Computed values

## Mn<sub>4</sub>Pt<sub>15</sub>Al in P4/mmm, no. 123
r²SCAN results
ρλ along the worst axis: 11.4 ×10⁻¹⁶ Ω m²
current spin polarization: 22 %

## Co<sub>2</sub>Zr<sub>3</sub>B<sub>2</sub>N<sub>3</sub> in I4/mmm, no. 139
r²SCAN results
ρλ along the worst axis: 27.5 ×10⁻¹⁶ Ω m²

## ordered CaZr<sub>0.5</sub>Ti<sub>0.5</sub>As<sub>2</sub> in P2/m, no. 10
r²SCAN results
ρλ along the worst axis: 69.4 ×10⁻¹⁶ Ω m²

## MgIr<sub>2</sub>Al<sub>3</sub> in Cmmm, no. 65
r²SCAN results
ρλ along the worst axis: 14.6 ×10⁻¹⁶ Ω m²

## Sr<sub>2</sub>Pd<sub>5</sub>Ge<sub>4</sub> in Cmce, no. 64
r²SCAN results
ρλ along the worst axis: 41.4 ×10⁻¹⁶ Ω m²

## Fe<sub>3</sub>Rh<sub>2</sub>Ir<sub>3</sub> in Pmmm, no. 47
r²SCAN results
ρλ along the worst axis: 9.77 ×10⁻¹⁶ Ω m²
current spin polarization: 13 %

## monoclinic RhBi<sub>2</sub>
r²SCAN results
ρλ along the worst axis: 121 ×10⁻¹⁶ Ω m²

## Ca<sub>6</sub>InSi<sub>2</sub> in Immm, no. 71
r²SCAN results
ρλ along the worst axis: 98.9 ×10⁻¹⁶ Ω m²
current spin polarization: -23 %

## Y3GaTe2 in Immm
r²SCAN+rVV10 results
ρλ along the worst axis: 80.2 ×10⁻¹⁶ Ω m²

## RhPd<sub>2</sub>Pt in P4/mmm, no. 123
r²SCAN results
ρλ along the worst axis: 8.23 ×10⁻¹⁶ Ω m²
current spin polarization: 5 %

## HfZn<sub>2</sub>Ga<sub>2</sub> in Cmcm, no. 63
r²SCAN results
ρλ along the worst axis: 31.5 ×10⁻¹⁶ Ω m²

## RhPd<sub>14</sub>Cu in Amm2, no. 38
r²SCAN results
ρλ along the worst axis: 13.3 ×10⁻¹⁶ Ω m²
current spin polarization: 32 %

## LaTiAs<sub>2</sub> in R-3m, no. 166
r²SCAN results
ρλ along the worst axis: 32.6 ×10⁻¹⁶ Ω m²

## MgPtSi in Pnma, no. 62
r²SCAN results
ρλ along the worst axis: 19.4 ×10⁻¹⁶ Ω m²

## Ca5Ag2In in I4/mcm
r²SCAN results
ρλ along the worst axis: 29.4 ×10⁻¹⁶ Ω m²

## Zr3Rh in Cmcm
r²SCAN results
ρλ along the worst axis: 17.9 ×10⁻¹⁶ Ω m²

## Mg<sub>3</sub>CuAg<sub>4</sub> in I4/mmm, no. 139
r²SCAN results
ρλ along the worst axis: 9.86 ×10⁻¹⁶ Ω m²

## SrPdSi3 in I4mm
r²SCAN results
ρλ along the worst axis: 22.0 ×10⁻¹⁶ Ω m²

## Pd<sub>8</sub>Ge<sub>2</sub>As in C2/m, no. 12
r²SCAN results
ρλ along the worst axis: 23.5 ×10⁻¹⁶ Ω m²

## Ba<sub>2</sub>SrIn<sub>2</sub> in C2/m, no. 12
r²SCAN results
ρλ along the worst axis: 56.7 ×10⁻¹⁶ Ω m²

## FeNi2Ir in P4/mmm
r²SCAN results
ρλ along the worst axis: 10.3 ×10⁻¹⁶ Ω m²
current spin polarization: 44 %

## Y4RuPt3 in P4/mmm
r²SCAN results
ρλ along the worst axis: 15.0 ×10⁻¹⁶ Ω m²

## LaMgRhIn<sub>3</sub> in Pmma, no. 51
r²SCAN results
ρλ along the worst axis: 22.5 ×10⁻¹⁶ Ω m²

## Ca<sub>2</sub>ZnGa in P4/mmm, no. 123
r²SCAN results
ρλ along the worst axis: 16.0 ×10⁻¹⁶ Ω m²

## La2ZrPt4Ga3 in P-4m2
r²SCAN results
ρλ along the worst axis: 96.8 ×10⁻¹⁶ Ω m²

## Mo4Al in I4/m
r²SCAN results
ρλ along the worst axis: 14.1 ×10⁻¹⁶ Ω m²

## NiPt5Al2 in Pbam
r²SCAN results
ρλ along the worst axis: 19.7 ×10⁻¹⁶ Ω m²
current spin polarization: -2 %

## ordered Ta<sub>0.5</sub>Nb<sub>2.5</sub>Mo<sub>2</sub> in P4/mmm, no. 123
r²SCAN results
ρλ along the worst axis: 9.91 ×10⁻¹⁶ Ω m²

## ordered NiRhGe<sub>0.5</sub>Si<sub>0.5</sub> in P4mm, no. 99
r²SCAN results
ρλ along the worst axis: 11.6 ×10⁻¹⁶ Ω m²

## ordered Hf<sub>0.5</sub>Ti<sub>0.5</sub>Si in Pmc2<sub>1</sub>, no. 26
r²SCAN results
ρλ along the worst axis: 35.7 ×10⁻¹⁶ Ω m²

## La2Rh5P2 in P4/mmm
r²SCAN results
ρλ along the worst axis: 28.1 ×10⁻¹⁶ Ω m²

## Dy<sub>4</sub>Ni<sub>13</sub>C<sub>4</sub> in Cmmm, no. 65
r²SCAN results
ρλ along the worst axis: 29.8 ×10⁻¹⁶ Ω m²